The nitrogen vacancy in beta-Si3N4 (charge 0, spin 1/2, on the N site with 3 Si at a mean 1.73 Å, about Cs symmetry, nucleus: N with 3 Si at 1.73 to 1.74 Å, 1.74 Å from the atom with the most spin, mean of 2 alike) was studied in DD-PBE0 on HSE06 geometries, where its a_iso(¹⁴N) equals 17.8 MHz, its axial part b of the ¹⁴N hyperfine interaction (A∥ = a_iso + 2b) equals 2.27 MHz, its C_Q(¹⁴N) equals -2.29 MHz and its spin density integrated over the atom's Voronoi cell equals 0.046 electrons.

Within PBEsol on HSE06 geometries, N on O's site next to N on O's site in beta-Ga2O3 in C2/m (charge -1, spin 1/2, on the O site with 3 Ga at a mean 1.87 Å and the O site with 3 Ga at a mean 1.87 Å, about C2h symmetry, nucleus: N with 3 Ga at 1.85 to 1.90 Å, part of the defect and with the most spin, mean of 2 alike) (remark: this charge is never the stable one) is found to have an a_iso(¹⁴N) of 41.8 MHz, an axial part b of the ¹⁴N hyperfine interaction (A∥ = a_iso + 2b) of 22.3 MHz, a C_Q(¹⁴N) of 0.55 MHz and a spin density integrated over the atom's Voronoi cell of 0.457 electrons.

A defect pair of a boron atom occupying an aluminum lattice site and the aluminum vacancy in wurtzite AlN in P6_3mc (charge 0, spin 3/2, about C1 symmetry, nucleus: N with 3 Al at 1.85 Å, 3.42 Å from the atom with the most spin) was studied in r²SCAN on HSE06 geometries (remark: in a test radical the isotropic part was over 25% off the all-electron value), where its a_iso(¹⁴N) equals 13.4 MHz and its axial part b of the ¹⁴N hyperfine interaction (A∥ = a_iso + 2b) equals 7.48 MHz.

Within r²SCAN on HSE06 geometries, interstitial H in h-BN in P63/mmc (at the measured lattice, charge 0, spin 1/2, about C3v symmetry, nucleus: N with 3 B at 1.44 to 1.48 Å, 2.13 Å from the atom with the most spin, mean of 3 alike) (remark: this charge is never the stable one; in a test radical the isotropic part was over 25% off the all-electron value) is found to have an a_iso(¹⁴N) of 16.0 MHz and an axial part b of the ¹⁴N hyperfine interaction (A∥ = a_iso + 2b) of 6.49 MHz.

Within DFT-HSE06, a nitrogen interstitial in wurtzite GaN in P6_3mc (charge +1, spin 1, about Cs symmetry, nucleus: N with 4 Ga at 1.90 to 1.96 Å, 2.85 Å from the atom with the most spin, mean of 2 alike) is found to have an a_iso(¹⁴N) of 3.33 MHz, an axial part b of the ¹⁴N hyperfine interaction (A∥ = a_iso + 2b) of 0.84 MHz, a spin density integrated over the atom's Voronoi cell of 0.029 electrons, a local s-channel spin population (PAW-sphere projection) of 0.003 electrons and a l = 1 component of the spin population in the atom's PAW sphere of 0.019 electrons.

A nitrogen atom occupying an oxygen lattice site in rutile GeO2 in P4_2/mnm (charge +2, spin 1/2, about C1 symmetry, nucleus: N with 1 O at 1.41 Å and 2 Ge at 1.86 to 2.04 Å, part of the defect and with the most spin) was studied in DFT-HSE06 (remark: this charge is never the stable one), where its a_iso(¹⁴N) equals 45.5 MHz, its axial part b of the ¹⁴N hyperfine interaction (A∥ = a_iso + 2b) equals 42.6 MHz, its C_Q(¹⁴N) equals -5.14 MHz, its asymmetry parameter η equals 0.89, its spin density integrated over the atom's Voronoi cell equals 0.789 electrons and its local s-channel spin population (PAW-sphere projection) equals 0.026 electrons.

A vacancy of O next to a vacancy of O in Si2N2O in Cmc21 (charge +1, spin 1/2, about Cs symmetry, nucleus: N with 3 Si at 1.69 to 1.75 Å, 1.69 Å from the atom with the most spin, mean of 2 alike) was studied in PBEsol on HSE06 geometries (remark: this charge is never the stable one), where its a_iso(¹⁴N) equals 11.1 MHz, its axial part b of the ¹⁴N hyperfine interaction (A∥ = a_iso + 2b) equals 2.77 MHz, its C_Q(¹⁴N) equals -1.78 MHz and its spin density integrated over the atom's Voronoi cell equals 0.055 electrons.

A nitrogen atom occupying an oxygen lattice site in C-type Y2O3 (charge +3, spin 1, about C1 symmetry, nucleus: N with 1 O at 1.26 Å and 3 Y at 2.45 to 2.72 Å, part of the defect and with the most spin) was studied in PBEsol on HSE06 geometries (remark: this charge is never the stable one), where its a_iso(¹⁴N) equals 13.0 MHz, its axial part b of the ¹⁴N hyperfine interaction (A∥ = a_iso + 2b) equals -16.0 MHz, its C_Q(¹⁴N) equals 2.23 MHz and its spin density integrated over the atom's Voronoi cell equals 1.192 electrons.

Within r²SCAN on HSE06 geometries, Mg on Si's site next to N on O's site in alpha-quartz SiO2 in P3221 (charge +2, spin 1/2, about C1 symmetry, nucleus: N with 2 O at 1.31 to 1.47 Å, part of the defect and with the most spin) (remark: in a test radical the isotropic part was over 25% off the all-electron value) is found to have an a_iso(¹⁴N) of 63.2 MHz and an axial part b of the ¹⁴N hyperfine interaction (A∥ = a_iso + 2b) of 47.9 MHz.

A defect pair of a nitrogen atom occupying an oxygen lattice site and the oxygen vacancy in ordered Hf0.5Zr0.5O2 in Pc (polar orthorhombic phase, Hf and Zr in alternate (001) planes, charge 0, spin 1/2, on the O site with 1 Hf and 2 Zr at a mean 2.11 Å and the O site with 2 Hf and 2 Zr at a mean 2.19 Å, about C1 symmetry, nucleus: N with 2 Zr at 2.07 to 2.23 Å and 2 Hf at 2.13 to 2.15 Å, part of the defect, 4.47 Å from the atom with the most spin) was studied in DFT-HSE06, where its a_iso(¹⁴N) equals 3.20 MHz, its axial part b of the ¹⁴N hyperfine interaction (A∥ = a_iso + 2b) equals 1.79 MHz, its spin density integrated over the atom's Voronoi cell equals 0.059 electrons, its local s-channel spin population (PAW-sphere projection) equals 0.001 electrons and its l = 1 component of the spin population in the atom's PAW sphere equals 0.018 electrons.